First-principles data

TlAgTe (space group Pnma) was studied in r²SCAN (remark: without LO-TO splitting), where its ω_max(Γ) equals 128 cm^-1.
Within r²SCAN, BaAlSn (space group P-6m2) is found to have a total magnetic moment per atom of 0.0 μ_B/atom.
Within r²SCAN, Te7O12F4 (space group P1) is found to have a total magnetic moment per atom of 0.0 μ_B/atom.
CrB-type NbB (space group Cmcm) was studied in r²SCAN, where its density equals 7.54 g/cm³, its atomisation energy per atom equals 7.16 eV/atom and its DOS(E_F) equals 0.233 per eV per atom. In the lab, it shows a density of 7.6 g/cm³ (Bf, orthorhombic).